First-principles data

indium gallium aluminum phosphide In3GaAl2P6 (Pm), neutral P-site vacancy (site 5 of 6), calculated in a cell of 24 atoms
functional: TM
remark: doubtful: the moment doesn't fit the electron count, so bands are partly filled on this k-mesh
cell spin magnetic moment: 0.780 μ_B
largest local spin magnetic moment μ_spin: 0.095 μ_B

HfSiC2 (P63mc), Sb substituting for Si (site 2 of 2), 1 in 12
functional: PBEsol
remark: doubtful
cell spin magnetic moment: 0.123 μ_B
largest local spin magnetic moment μ_spin: 0.010 μ_B

Mn2CoAl (F-43m), Sn substituting for Co, 1 in 8
functional: PBEsol
remark: doubtful
cell spin magnetic moment: 17 μ_B
largest local spin magnetic moment μ_spin: 2.518 μ_B

SrTaNO2 (Pm), neutral O vacancy (site 2 of 6), 30-atom cell
functional: BLYP
cell spin magnetic moment: 0.000 μ_B
largest local spin magnetic moment μ_spin: 0.000 μ_B

Ba3SiO5 (I4/mcm), Re-on-Si substitution, on 1 of 4 sublattice sites
functional: TASK
cell spin magnetic moment: 1.003 μ_B
largest local spin magnetic moment μ_spin: 0.772 μ_B

magnesium titanium oxide Mg2TiO4 (P4122), Fe-on-Ti substitution, on 1 of 4 sublattice sites
functional: r2SCAN
cell spin magnetic moment: 2 μ_B
largest local spin magnetic moment μ_spin: 1.876 μ_B

chalcopyrite CuInS2, Ru-on-In substitution, on 1 of 8 sublattice sites
functional: SOGGA11
cell spin magnetic moment: 0.909 μ_B
largest local spin magnetic moment μ_spin: 0.504 μ_B

indium aluminum antimonide InAl6Sb7 (R3m), neutral Sb-site vacancy (site 1 of 7), calculated in a cell of 42 atoms
functional: PBEsol
remark: doubtful
cell spin magnetic moment: 0.264 μ_B
largest local spin magnetic moment μ_spin: 0.032 μ_B

CdSnSiO5 (C2/c), In-on-Si substitution, on 1 of 4 sublattice sites
functional: HLE17
cell spin magnetic moment: 0.997 μ_B
largest local spin magnetic moment μ_spin: 0.259 μ_B

BaScAgS2Se (Cmcm), Co-on-Ag substitution, on 1 of 6 sublattice sites
functional: AM05
cell spin magnetic moment: 2 μ_B
largest local spin magnetic moment μ_spin: 1.708 μ_B

ordered Sn0.5Ge0.5Si2N4 (I-4), neutral Sn-site vacancy, calculated in a cell of 56 atoms
functional: PBEsol+SOC
cell spin magnetic moment: 4 μ_B
largest local spin magnetic moment μ_spin: 0.457 μ_B
maximum absolute site-resolved orbital moment m_orb: 0.002 μ_B

tin silicide SnSi11 (P31m), neutral Si-site vacancy (site 2 of 5), calculated in a cell of 36 atoms
functional: HSE06
remark: doubtful
cell spin magnetic moment: 0.252 μ_B
largest local spin magnetic moment μ_spin: 0.036 μ_B

ordered InP0.5As0.25Sb0.25 (P-4m2), Sn-on-Sb substitution, on 1 of 4 sublattice sites
functional: HSE06
remark: doubtful
cell spin magnetic moment: 1 μ_B

MgCu2SiS3Se (Cm), Br-on-S substitution (site 2 of 2), on 1 of 12 sublattice sites
functional: r2SCAN
cell spin magnetic moment: 1 μ_B
largest local spin magnetic moment μ_spin: 0.267 μ_B

MgHOF (Pnma), N-on-O substitution, on 1 of 8 sublattice sites
functional: PBEsol
cell spin magnetic moment: 1 μ_B
largest local spin magnetic moment μ_spin: 0.556 μ_B

nickel silicide Ni7Si (Fm-3m), neutral C interstitial, calculated in a cell of 32 atoms
functional: LDA
remark: doubtful
cell spin magnetic moment: 5.551 μ_B

ordered RbMg0.5Cd0.5F3 (Fm-3m), neutral F-site vacancy, calculated in a cell of 30 atoms
functional: r2SCAN
cell spin magnetic moment: 1 μ_B
largest local spin magnetic moment μ_spin: 0.174 μ_B

Rb3MnH5 (I4/mcm), neutral Mn vacancy, 36-atom cell
functional: r²SCAN+rVV10
remark: not the ground state
cell spin magnetic moment: 13 μ_B
largest local spin magnetic moment μ_spin: 3.731 μ_B

Ca2MnSbO6 (C2/m), neutral Ca on the Sb site, calculated in a cell of 40 atoms
functional: r²SCAN+rVV10
remark: not the ground state
cell spin magnetic moment: 13 μ_B
largest local spin magnetic moment μ_spin: 2.905 μ_B

sodium silver zirconium selenide NaAg3ZrSe4 (P-43m), neutral Se on the Ag site, calculated in a cell of 36 atoms
functional: BEEF-vdW
cell spin magnetic moment: 0.999 μ_B
largest local spin magnetic moment μ_spin: 0.215 μ_B

calcium fluoride CaF2 (Fm-3m), Ti-on-Ca substitution, on 1 of 16 sublattice sites
functional: PBEsol
cell spin magnetic moment: 2 μ_B
largest local spin magnetic moment μ_spin: 1.559 μ_B

Mg3MnN3 (P-3), neutral H interstitial, 42-atom cell
functional: r2SCAN
cell spin magnetic moment: 1 μ_B
largest local spin magnetic moment μ_spin: 2.334 μ_B

K2TiWN4 (I-4), neutral Ti vacancy, 40-atom cell
functional: vdW-DF2
cell spin magnetic moment: 4 μ_B
largest local spin magnetic moment μ_spin: 0.388 μ_B

BaBr2 (P31m), neutral Br vacancy (11-fold site), 27-atom cell
functional: vdW-DF-C09
remark: doubtful
cell spin magnetic moment: 0.000 μ_B
largest local spin magnetic moment μ_spin: 0.000 μ_B